{"compound": "NH2 on Pt(111) with one fcc-hollow O per four surface Pt atoms in a (2×2) arrangement", "system": "coverage 0.94 × 10¹⁴ cm⁻², molecular state", "method": "rev-vdW-DF2", "remark": "not checked against measurements", "adsorption energy, negative when adsorption is favourable [eV]": -2.35}
{"compound": "4H-silicon carbide", "system": "C–F defect pair (C_Si–F_i), hexagonal Si site, spin moment 0 μB in charge state +1 and 1 μB in charge state 0", "method": "HISS", "remark": "one charge is never the lowest (negative U); from an extrapolated curve; such barriers missed their lab check, and real ones can be far lower", "classical electron-capture energy barrier from the crossing of the configuration-coordinate curves, initial charge +1 [eV]": 0.11}
{"compound": "β-Si3N4(0001) (NH2: 6.0/nm², NH: 6.0/nm²)", "system": "reaction N-Zr(NH2)2(NMe2)* + NH3 → N-Zr(NH2)3* + HNMe2 (co-reactant's ligand exchange; following N-H* + Zr(NMe2)4 → N-Zr(NMe2)3* + HNMe2 and then N-Zr(NMe2)3* + NH3 → N-Zr(NH2)(NMe2)2* + HNMe2 and then N-Zr(NH2)(NMe2)2* + NH3 → N-Zr(NH2)2(NMe2)* + HNMe2; the grafted Zr is bonded to one N, one NH and one NH2 of the surface), computational cell spanning 1.50 nm^2", "method": "HSE06-D3(BJ)//r²SCAN+rVV10 with a ωB97M-V cluster correction", "remark": "not checked against measurements; includes a rearrangement of the surface", "pre-reaction adsorption energy (negative = energetically favorable) [eV]": -0.68}
{"compound": "gas-phase reaction Hf(NEtMe)(OMe)3 → HfH(OMe)3 + MeN=CHMe", "method": "transition-state theory on CCSD(T)//PBE0-D3(BJ)", "remark": "not checked against measurements; the saddle lies below the separated products", "lg(k∞/s⁻¹) at T = 300 °C": -2.9, "lg(k∞/s⁻¹) at T = 400 °C": -0.5}
{"compound": "B–O bond cleavage in B(OH)2-OSi(OH)3 (a borosilicate glass cluster model) by HCl in aqueous solution", "system": "3 more waters included explicitly, 1 mol dm⁻³ etchant with its components already associated, proceeds associatively", "method": "ωB97M-V/SMD//B3LYP-D4", "remark": "this method missed its lab check", "G(product complex) − G(separated reactants) at 25 °C [kJ/mol]": 56.5}
{"compound": "SiH3CH3* → SiH2CH3* + H* step on CsCl-type RuSi(110) with Ru/Si termination and a CO precoverage of 6.2 nm⁻²", "system": "periodic surface cell of 0.97 square nanometres", "method": "rev-vdW-DF2", "remark": "this method missed its lab check on clean surfaces' barriers", "reverse reaction barrier with respect to separately adsorbed products [eV]": 0.93, "Ea,app (from the gas-phase reactant) [eV]": -0.42, "ETS(covered) − ETS(clean), both relative to the gas phase [eV]": 0.87}
{"compound": "the gas-phase ligand exchange PtH(CH3)(CO)2 + SiH4 → PtH2(CO)2 + SiH3CH3", "method": "ωB97X-D3(BJ)", "singlet TS entropy with respect to the isolated reactants (step 1 of 2, 298 K, 1 bar) [J/(mol K)]": -146.7, "zero-point energy contribution to the transition-state enthalpy relative to the separated reactants (singlet pathway, step 1 of 2) [kJ/mol]": 4.9}
{"compound": "ZrSi2 (zirconium disilicide)", "space_group": "No. 63", "system": "suspended 0.93 nm diameter [100]-oriented nanowire, 15-atom Zr5Si10 repeat unit, axial transport at 300 K", "method": "RPBE on rescaled r²SCAN geometries", "remark": "not checked against measurements; partly reconstructed from the ideal cut; its moments gain little, and may vanish with more k-points; very sensitive to the Fermi level", "ballistic conductance [G₀]": 2.15, "ballistic conductance normalised to cross-sectional area [×10¹⁵ S/m²]": 0.241, "bulk-normalized ballistic conductance per area": 0.707, "electrical conductivity normalized to the bulk value for the same constant relaxation time": 0.387, "majority-spin fraction of the ballistic conductance [%]": 65}
{"compound": "the reaction Al(C2H5)2(EtCp)* → Al(C2H5)(EtCp)* + C2H5* on Al-terminated NiAl(100)", "method": "optB88-vdW//rev-vdW-DF2", "remark": "the same calculation in rev-vdW-DF2 missed its lab check; an adsorbate's ring lies on the surface, and has nearly left its metal", "forward barrier Ea,fwd, referenced to the adsorbed reactant [eV]": 0.54}
{"compound": "hydroxylated α-cristobalite SiO2(101) (single silanols, 4.9 OH/nm²)", "system": "band of the Si-O stretch of OH bonded to Hf and Si (one mode per cell) at the reacting site after the step O-HfCl3* + H2Se → O-HfCl2(SeH)* + HCl (earlier: HfCl4 binds at O-H and loses Cl as HCl), slab model with a cell area of 1.6 nm²", "method": "HSE06-D3(BJ)", "remark": "the product may have lower forms", "bond length averaged over the stretching bonds [Å]": 1.675}
{"compound": "reaction 2 Cu(s) + H2O2(g) → Cu2O(s) + H2O(g)", "method": "rev-vdW-DF2", "remark": "not checked against measurements", "reaction energy from total electronic energies [eV]": -2.42, "free energy change of the reaction at 200 °C, 1 bar of each gas [eV]": -2.42, "free energy change of the reaction at 300 °C, 1 bar of each gas [eV]": -2.41, "free energy change of the reaction at 400 °C, 1 bar of each gas [eV]": -2.40}
{"compound": "SiH2Cl2 adsorbed on Si-terminated Mo3Si(110) precovered with 17.0 O per nm²", "system": "1.35 nm² cell", "method": "r²SCAN+rVV10//rev-vdW-DF2", "remark": "the same calculation in rev-vdW-DF2 missed its lab check on clean surfaces; the surface itself rearranges; the layer rearranges into a lower form than its reference; it may split as it lands; an adsorbed state may be short-lived; the search may have missed a lower arrangement of the layer; may include a further rebuilding of the surface; it binds differently on the clean surface", "ΔE_ads relative to the clean surface (positive = weaker adsorption) [eV]": 1.21}
{"compound": "cubic yttria", "system": "Zn-for-Y substitution (Zn_Y), charge 0, spin 1/2, on the Y site with 6 O at a mean 2.28 Å, about C1 symmetry, nucleus: O with 4 Y at 2.26 to 2.37 Å, 2.79 Å from the atom with the most spin", "method": "DD-PBE0 on HSE06 geometries", "remark": "a lower, rearranged state exists", "isotropic hyperfine parameter a for ¹⁷O [MHz]": -13.2, "anisotropic ¹⁷O hyperfine coupling constant b (A∥ = a + 2b) [MHz]": -11.2, "net unpaired spin inside the atomic Voronoi polyhedron [electrons]": 0.063}
{"compound": "La,Cl-codoped polar orthorhombic Hf0.5Zr0.5O2 (Pca2₁) with La on 6.25% of cation sites and Cl on 3.12% of anion sites", "system": "zero external stress, single Hf15Zr15La2O62Cl2 SQS cell, concerted ferroelectric switching by O migration across the cation layers via Pbcm", "method": "LDA", "remark": "not checked against measurements", "polarization reversal barrier [meV per formula unit]": 106.4, "E_reversed − E_initial (dopants fixed in place) [meV per formula unit]": 11.5, "Ps = ΔP/2 along the c axis [μC cm⁻²]": 59.3}
{"compound": "antiferroelectric PZO", "system": "Mo-for-Zr substitution (Mo_Zr)", "method": "r²SCAN with HSE06 band edges", "remark": "a further charge may be stable", "highest stable charge q [e]": 2}
{"compound": "gas-phase protolysis TaH3Cp2 + CH3OH → TaH2(CH3O)Cp2 + H2", "method": "r²SCAN-D4//ωB97X-D3(BJ)", "remark": "the same calculation in ωB97M-V missed its lab check on transition metals' reaction enthalpies", "heat of reaction ΔH at 298 K [kJ/mol]": -30.5}
{"compound": "the gas-phase reaction SrCp2 + NH3 → SrCp(NH2) + CpH", "method": "transition-state theory on r²SCAN-D4//ωB97M-V", "remark": "not checked against measurements; the saddle lies below the separated products; the barrier from the reactants' complex may be much higher", "log10 of the rate per molecule in s⁻¹ at a co-reactant partial pressure of 100 Pa and 200 °C": -7.8, "log10 of the rate per molecule in s⁻¹ at a co-reactant partial pressure of 100 Pa and 300 °C": -4.9, "log10 of the rate per molecule in s⁻¹ at a co-reactant partial pressure of 100 Pa and 400 °C": -2.8}
{"compound": "complex between the products GaCl2F and HF of the gas-phase GaClF2 + HCl protolysis", "system": "S = 0", "method": "PW6B95-D3(BJ)//ωB97X-D3(BJ)", "remark": "not checked against measurements", "enthalpy at 298 K with respect to the infinitely separated reactants [kJ/mol]": -67.6}
{"compound": "Ga_As defect near the interface between Al2O3 and As-terminated GaAs(001)", "system": "1.5 Å into the GaAs from interface 2, the lower As-terminated (001) face of GaAs against Al2O3, at a site bonded to 1 Al + 1 As + 2 Ga", "method": "TASK", "remark": "one site in one model; a metastable level in HSE06; includes a wider rearrangement of the stack; not converged with the cell's size; the same calculation in HSE06 missed its lab check", "+1/0 trap level above the GaAs valence band edge [eV]": 0.18}
{"compound": "NbC", "space_group": "Fm-3m", "system": "Ag migration by the vacancy mechanism, on Nb's site, paired with a vacancy of Nb", "method": "PBEsol on r²SCAN geometries", "remark": "not checked against measurements; the ideal crystal is unstable in this method; an upper bound; activation energies built on it missed their lab check", "barrier to long-range 3D migration [eV]": 3.68, "highest transition-state energy among the impurity hops, referenced to the ground-state impurity–vacancy complex [eV]": 2.83}
{"compound": "aqueous WO2(OH)-OWO2OH + HF reaction (W–O cleavage, WO3 cluster model)", "system": "6 additional explicit waters, etchant concentration 1 mol/L, via initial coordination of the entering group to the metal", "method": "ωB97M-V/C-PCM//B3LYP-D4", "remark": "this method missed its lab check; the change with temperature is unreliable; the metal has fewer neighbors than in many solids, so may react far more easily than its film; the metal may hold too few waters; ωB97M-V's barriers on metals are below measured ones; forms with a further bridge, which can be much lower, were left out", "per-bond log10 TST rate (rate in s⁻¹) for 1 M etchant at T = 80 °C": 2.0}
{"compound": "non-crystalline Ga-Zn oxide of metal composition Ga:Zn = 1:5", "system": "O atom (bonded to 1 Ga and 3 Zn; 3.21 Å from the defect) at an O vacancy (charge +2; the missing O was bonded to 4 Zn; nearest metals Zn at 2.0 Å, Zn at 2.2 Å, Zn at 2.6 Å, Zn at 2.9 Å and Zn at 3.3 Å)", "method": "r2SCAN", "remark": "not checked against measurements; a learned potential made the glass; without the cell's charged background, about 0.2 eV higher per unit of positive charge; with the core hole its sign may differ", "O 1s binding energy shift in the initial-state approximation, relative to the O mean in the pristine film [eV]": 0.13, "O 1s binding energy shift in the initial-state approximation, relative to the same atom without the defect [eV]": 0.26}
{"compound": "Ru (ruthenium)", "space_group": "No. 194", "system": "interstitial H paired with Mn substituting for Ru, 96-site supercell, pair separation 3.55 Å, 2 common host neighbors, H coordinated by 6 Ru", "method": "RPBE on rescaled r²SCAN geometries", "remark": "not checked against measurements; the functionals find different magnetic states", "binding energy of the complex (positive if association is favoured) [eV]": 0.007}
{"compound": "amorphous In-Ga-Zn-O (In:Ga:Zn = 1:3:6)", "system": "O atom (neighbours Ga at 1.82 Å (which has 4 O), Zn at 1.91 Å (4 O), In at 2.17 Å (5 O); 2.77 Å from the defect) at interstitial H (charge -1; as H on metal; nearest metals In at 1.8 Å, Zn at 1.9 Å, Zn at 2.5 Å, Zn at 3.0 Å and Zn at 3.0 Å)", "method": "HSE06 ΔSCF on r²SCAN geometries", "remark": "not checked against measurements; a learned potential made the glass; usually not the lowest form at this charge; without the cell's charged background, about 0.2 eV higher per unit of positive charge", "oxygen 1s core-level binding energy minus its mean value in the film without defects [eV]": -0.40}